* amorphous InGaZnO4 with a low mass density of 5.53 g cm⁻³, Zn atom (bonded to 5 O at 1.95 to 2.20 Å), defect-free, quenched sample 5: LAK on r2SCAN geometries (remark: such values missed their lab check; a learned potential made the glass) nuclear quadrupole coupling constant C_Q of ⁶⁷Zn -23.1 MHz